monoclinic SnNi4Mn (space group C2/m)
functional: r²SCAN
elastic constant C11: 262 GPa
elastic constant C12: 150 GPa
elastic constant C13: 108 GPa
elastic constant C22: 219 GPa
elastic constant C23: 142 GPa
elastic constant C33: 229 GPa

Y4C2O (space group Imma)
functional: r²SCAN
elastic constant C44: 88.2 GPa
elastic constant C55: 78.6 GPa
elastic constant C66: 49.9 GPa

MgVF6 (space group P-1)
functional: r²SCAN+U
elastic constant C24: 23.5 GPa
elastic constant C25: 2.2 GPa
elastic constant C26: -1.7 GPa
elastic constant C34: 0.3 GPa
elastic constant C35: 0.0 GPa
elastic constant C36: -1.2 GPa

monoclinic Ti2NiO5 (space group C2/c)
functional: r²SCAN+U
elastic constant C11: 315 GPa
elastic constant C12: 145 GPa
elastic constant C13: 149 GPa
elastic constant C22: 306 GPa
elastic constant C23: 103 GPa
elastic constant C33: 324 GPa

orthorhombic Zn6CuNi5 (space group Cmmm)
functional: r²SCAN
remark: elastically unstable
elastic constant C11: 290 GPa
elastic constant C12: 41.0 GPa
elastic constant C13: 161 GPa
elastic constant C22: 289 GPa
elastic constant C23: 154 GPa
elastic constant C33: 180 GPa

monoclinic AlCaLiN2 (space group P21/c)
functional: r²SCAN
elastic constant C46: 21.1 GPa

SiS2 (space group P21/c)
functional: r²SCAN+rVV10
elastic constant C11: 22.7 GPa
elastic constant C12: 11.6 GPa
elastic constant C13: 5.1 GPa
elastic constant C22: 27.7 GPa
elastic constant C23: 15.5 GPa
elastic constant C33: 74.6 GPa

orthorhombic Ni2Y3Ge2 (space group Immm)
functional: r²SCAN
elastic constant C11: 170 GPa
elastic constant C12: 57.7 GPa
elastic constant C13: 66.6 GPa
elastic constant C22: 129 GPa
elastic constant C23: 68.7 GPa
elastic constant C33: 147 GPa

orthorhombic C5H4BrNO (space group Pna21)
functional: r²SCAN+rVV10
elastic constant C11: 66.9 GPa
elastic constant C12: 1.5 GPa
elastic constant C13: 7.6 GPa
elastic constant C22: 26.6 GPa
elastic constant C23: 9.1 GPa
elastic constant C33: 13.8 GPa

monoclinic ZnGeAsP (space group Cc)
functional: r²SCAN
elastic constant C46: -0.3 GPa

orthorhombic Pd2RbF5 (space group Imma)
functional: r²SCAN
elastic constant C11: 53.0 GPa
elastic constant C12: 27.0 GPa
elastic constant C13: 24.4 GPa
elastic constant C22: 82.3 GPa
elastic constant C23: 26.6 GPa
elastic constant C33: 57.6 GPa

monoclinic Nb2TiBaO8 (space group C2/m)
functional: r²SCAN
elastic constant C46: -7.6 GPa

triclinic C5H11Cl2O3V (space group P-1)
functional: r²SCAN+rVV10
elastic constant C24: 0.1 GPa
elastic constant C25: 1.5 GPa
elastic constant C26: 0.7 GPa
elastic constant C34: -1.3 GPa
elastic constant C35: -3.0 GPa
elastic constant C36: 0.6 GPa

beta-chromium phosphate
functional: r²SCAN+U
elastic constant C11: 369 GPa
elastic constant C12: 99.9 GPa
elastic constant C13: 104 GPa
elastic constant C22: 199 GPa
elastic constant C23: 62.3 GPa
elastic constant C33: 184 GPa

hexagonal Ga3Zn3Pd2Ir (space group P-62m)
functional: r²SCAN
elastic constant C11: 214 GPa
elastic constant C12: 145 GPa
elastic constant C13: 106 GPa
elastic constant C33: 140 GPa
elastic constant C44: 50.6 GPa

orthorhombic InPdEu (space group Pnma)
functional: r²SCAN
elastic constant C44: 36.3 GPa
elastic constant C55: 24.7 GPa
elastic constant C66: 24.8 GPa

triclinic C16H14CdO7 (space group P-1)
functional: r²SCAN+rVV10
elastic constant C44: 6.8 GPa
elastic constant C55: 41.0 GPa
elastic constant C66: 10.6 GPa
elastic constant C14: 2.5 GPa
elastic constant C15: -27.3 GPa
elastic constant C16: 0.6 GPa

Y3Fe7Ga2 (space group R-3m)
functional: r²SCAN
elastic constant C11: 182 GPa
elastic constant C12: 51.1 GPa
elastic constant C13: 53.1 GPa
elastic constant C33: 207 GPa
elastic constant C44: 64.2 GPa
elastic constant C14: 6.3 GPa

orthorhombic Cu2OCl2 (space group Fddd)
functional: r²SCAN
elastic constant C11: 48.1 GPa
elastic constant C12: 61.7 GPa
elastic constant C13: 23.7 GPa
elastic constant C22: 94.6 GPa
elastic constant C23: 38.4 GPa
elastic constant C33: 74.4 GPa

orthorhombic AgNb3 (space group Cmmm)
functional: r²SCAN
elastic constant C11: 221 GPa
elastic constant C12: 133 GPa
elastic constant C13: 120 GPa
elastic constant C22: 242 GPa
elastic constant C23: 95.2 GPa
elastic constant C33: 245 GPa

rhombohedral MgCu2Se2 (space group R-3m)
functional: r²SCAN
elastic constant C11: 117 GPa
elastic constant C12: 52.7 GPa
elastic constant C13: 43.1 GPa
elastic constant C33: 177 GPa
elastic constant C44: 24.7 GPa
elastic constant C14: -8.9 GPa

rhombohedral ordered Zr0.75Ti0.25N (space group R-3m)
functional: r²SCAN
elastic constant C11: 471 GPa
elastic constant C12: 144 GPa
elastic constant C13: 180 GPa
elastic constant C33: 447 GPa
elastic constant C44: 191 GPa
elastic constant C14: -35.9 GPa

monoclinic Co2Y5 (space group C2/c)
functional: r²SCAN
elastic constant C11: 71.1 GPa
elastic constant C12: 34.4 GPa
elastic constant C13: 32.8 GPa
elastic constant C22: 79.9 GPa
elastic constant C23: 33.4 GPa
elastic constant C33: 71.5 GPa

monoclinic PdY6Se3S2 (space group C2/m)
functional: r²SCAN
elastic constant C46: -9.2 GPa

orthorhombic Rh2CaO4 (space group Pnma)
functional: r²SCAN
elastic constant C11: 300 GPa
elastic constant C12: 122 GPa
elastic constant C13: 136 GPa
elastic constant C22: 398 GPa
elastic constant C23: 149 GPa
elastic constant C33: 333 GPa

Zr10Ga6C (space group P-31m)
functional: r²SCAN
elastic constant C11: 233 GPa
elastic constant C12: 84.9 GPa
elastic constant C13: 75.5 GPa
elastic constant C33: 150 GPa
elastic constant C44: 73.2 GPa
elastic constant C15: 9.5 GPa

orthorhombic Rb6Si10O23 (space group Amm2)
functional: r²SCAN
elastic constant C11: 99.7 GPa
elastic constant C12: -0.7 GPa
elastic constant C13: 5.4 GPa
elastic constant C22: 95.4 GPa
elastic constant C23: 34.8 GPa
elastic constant C33: 88.1 GPa

Y3PO3 (space group C2/m)
functional: r²SCAN
elastic constant C44: 28.7 GPa
elastic constant C55: 49.3 GPa
elastic constant C66: 28.9 GPa
elastic constant C15: -15.1 GPa
elastic constant C25: 7.0 GPa
elastic constant C35: 26.8 GPa

tetragonal MgKSb (space group P4/nmm)
functional: r²SCAN+rVV10
elastic constant C11: 60.9 GPa
elastic constant C12: 7.8 GPa
elastic constant C13: 15.6 GPa
elastic constant C33: 41.9 GPa
elastic constant C44: 11.5 GPa
elastic constant C66: 21.9 GPa

tetragonal AgCuPd (space group I4mm)
functional: r²SCAN
elastic constant C11: 184 GPa
elastic constant C12: 108 GPa
elastic constant C13: 139 GPa
elastic constant C33: 155 GPa
elastic constant C44: 82.6 GPa
elastic constant C66: 57.6 GPa

hexagonal Zr3Se4 (space group P63/m)
functional: r²SCAN+rVV10
elastic constant C11: 100 GPa
elastic constant C12: 41.3 GPa
elastic constant C13: 43.4 GPa
elastic constant C33: 124 GPa
elastic constant C44: 49.5 GPa

rhombohedral Cr2ScBiO6 (space group R3)
functional: r²SCAN+U
elastic constant C11: 319 GPa
elastic constant C12: 154 GPa
elastic constant C13: 113 GPa
elastic constant C33: 211 GPa
elastic constant C44: 97.7 GPa
elastic constant C14: -11.5 GPa